1. Au5Sb [#155]: PW91 incompressibility 136 GPa
2. chalcopyrite silver gallium telluride: PET-MAD-S 1.6 (machine-learned potential) incompressibility 45 GPa [measured: bulk modulus = 35.7 GPa (chalcopyrite)]
3. ScInAlN3 [#156]: PBEsol incompressibility 213 GPa
4. GeSSe [P3m1]: r2SCAN+D3(BJ)-ATM incompressibility 37 GPa
5. AgVS2 [#12]: MACE-MPA-0 (machine-learned potential) incompressibility 57 GPa
6. In2GaAlO4 [#149]: MACE-MPA-0 (machine-learned potential) incompressibility 129 GPa
7. HfVRe [Imma]: PET-MAD-S 1.6 (machine-learned potential) incompressibility 178 GPa
8. Sn [P63/mmc]: PBEsol incompressibility 42 GPa [measured: Sn (β-Sn (white), I41/amd): bulk modulus = 56.6 GPa (295 K)]
9. BAl5P6 [#8]: GFN1-xTB (tight binding) incompressibility 78 GPa
10. ZnIn2GeO6 [#148]: SevenNet-l3i5 (machine-learned potential) incompressibility 130 GPa
11. OsSnO [#31]: PBEsol incompressibility 75 GPa
12. Ga2AlAs3 [#44]: PBE incompressibility 63 GPa
13. IrInBi [#216]: PET-MAD-S 1.6 (machine-learned potential) incompressibility 100 GPa
14. Sr2SbNbO6 [P4/mmm]: SevenNet-l3i5 (machine-learned potential) incompressibility 117 GPa
15. NaSnSb [#186]: RPBE incompressibility 21 GPa
16. CdMg7 [#187]: RPBE incompressibility 36 GPa
17. Mo4Se5Te3 [#6]: r2SCAN+D3(BJ)-ATM incompressibility 42 GPa
18. beta-HGaO2 [Pmn21]: PET-OMAD-S (machine-learned potential) incompressibility 155 GPa
19. Ni3PSn2Cl [#160]: PET-OMat-S (machine-learned potential) incompressibility 69 GPa
20. BaLaNi2O6 [#123]: PBE incompressibility 158 GPa
21. HfTaN [Pmn21], Pmn21 order with 42% unlike pairs: MACE-MPA-0 (machine-learned potential) incompressibility 223 GPa
22. WCrN [P4/nmm]: MACE-MPA-0 (machine-learned potential) incompressibility 236 GPa
23. Lu2SSe2 [P-6m2]: MACE-MPA-0 (machine-learned potential) incompressibility 61 GPa
24. barium titanium oxide (BaTiO3) [#221], on the lattice of BaSnO3: PBE incompressibility 83 GPa [measured: unstrained BaTiO3 (cubic perovskite, Pm-3m): bulk modulus = 200 GPa]
25. GdTiO3 [Pm-3m]: MACE-MPA-0 (machine-learned potential) incompressibility 210 GPa
26. BeCd2Se2Te [P3m1]: PBE incompressibility 48 GPa
27. CoAgNi2Ge4 [#6]: MACE-MPA-0 (machine-learned potential) incompressibility 105 GPa
28. TaZrSi2 [#166]: MACE-MPA-0 (machine-learned potential) incompressibility 128 GPa
29. Mg2CdZnO4 [#99]: PBEsol incompressibility 156 GPa
30. InGaP2 [#156], on the lattice of InGaAs2: PBE (remark: doubtful) incompressibility 33 GPa
31. nickel (Ni) [#225]: PBEsol incompressibility 227 GPa [measured: bulk modulus = 188 GPa (fcc, 0 K)]
32. Hg2PBr [R3m]: PET-MAD-S 1.6 (machine-learned potential) incompressibility 33 GPa